According to r²SCAN, the YMg2Au3(10-14) surface [P-3m1, No. 164] has a surface energy of 0.96 J/m2.
According to r2SCAN+rVV10, the CaLaGa3S7(3 1 1) surface [Cmm2, No. 35] has a surface energy of 0.69 J/m2.
At the r²SCAN level, the (100) surface of CrRh3 [Pm-3m] shows a surface energy of 2.56 J/m2.
At the r²SCAN level, the TiVGaN(10-13) surface [P63mc, No. 186] shows a surface energy of 2.06 J/m2.
According to r²SCAN, the ordered In0.5Al0.5Te(3 1 0) surface [I4/mcm, No. 140] has a surface energy of 0.20 J/m2.
At the r2SCAN+rVV10 level, the WRu3(10-10) surface [P63/mmc, No. 194] shows a surface energy of 3.14 J/m2.
At the r²SCAN level, the TaMo3(0 1 0) surface [Immm, No. 71] shows a surface energy of 3.02 J/m2.
At the r²SCAN level, the Hf2Mn(2 1 0) surface [Fd-3m, No. 227] shows a surface energy of 2.12 J/m2.
At the r²SCAN level, the (102) surface of Cd4TeSeS2 [I-42m] shows a surface energy of 0.35 J/m2.
At the r2SCAN+rVV10 level, the SrNi2Si(0001) surface [P63/mmc, No. 194] (ISPIN = 1) shows a surface energy of 1.25 J/m2.
According to r²SCAN, the Cs3Ta(O2)4(2 1 3) surface [I-42m, No. 121] (remark: may be polar) has a surface energy of 0.35 J/m2.
According to r²SCAN, the Nb3Al2(2 1 1) surface [P4/mbm, No. 127] has a surface energy of 2.30 J/m2.
At the r²SCAN level, the Sc3RuC4(1 1 2) surface [Immm, No. 71] shows a surface energy of 1.69 J/m2.
According to r²SCAN, the Sc2SeS2(0 0 1) surface [Fddd, No. 70] has a surface energy of 0.59 J/m2.
At the r²SCAN level, the (0001) surface of Gd3InO6 [R-3] (remark: may be polar) shows a surface energy of 1.36 J/m2.
At the r²SCAN level, the K2LiBO3(0 0 1) surface [C2, No. 5] shows a surface energy of 0.40 J/m2.
At the GGA-PBEsol level, the Dy5AuTl4(0 0 1) surface [P4/mmm, No. 123] shows a surface energy of 1.18 J/m2.
At the r²SCAN level, the HgAuTeF(1 0 0) surface [P21/m, No. 11] (remark: perhaps lowered by a distortion) shows a surface energy of 0.17 J/m2.
According to r²SCAN, the BaAg8Al4(1 1 0) surface [I4/mmm, No. 139] has a surface energy of 0.83 J/m2.
According to r2SCAN+rVV10, the Zr2Zn(1 1 2) surface [I4/mmm, No. 139] has a surface energy of 2.02 J/m2.
According to r²SCAN, the ordered Mg0.6Hg0.4Se(1 0 1) surface [C2, No. 5] has a surface energy of 0.39 J/m2.
At the r²SCAN level, the Ag2MgSiSeS3(1 1 0) surface [Cm, No. 8] shows a surface energy of 0.44 J/m2.
According to r2SCAN+rVV10, the K2GeAs2(1 0 0) surface [Ibam, No. 72] has a surface energy of 0.37 J/m2.
According to r2SCAN+rVV10, the scheelite-type AgReO4(1 0 1) surface has a surface energy of 0.44 J/m2.
At the r²SCAN level, the ordered Ta0.5Nb0.5(1 1 1) surface [Cmmm, No. 65] shows a surface energy of 2.38 J/m2.
At the r²SCAN level, the (0001) surface of MgPt3Ga3 [R3m] shows a surface energy of 1.22 J/m2.
At the r²SCAN level, the CaAl2Ge2O8(0001) surface [P-3, No. 147] shows a surface energy of 0.86 J/m2.
According to r²SCAN, the Nb2O5(1 1 -3) surface [C2, No. 5] has a surface energy of 0.32 J/m2.
According to r²SCAN, the (11-20) surface of Sr2Cu15Zn2 [R-3m] has a surface energy of 1.22 J/m2.
According to r²SCAN, the Cs2Li2TiO4(1 0 1) surface [P-1, No. 2] has a surface energy of 0.32 J/m2.
At the r2SCAN+rVV10 level, the Y4TeS2(0001) surface [R-3m, No. 166] shows a surface energy of 1.13 J/m2.
According to r2SCAN+rVV10, the RbSbBrF3(1 0 -1) surface [P-1, No. 2] has a surface energy of 0.27 J/m2.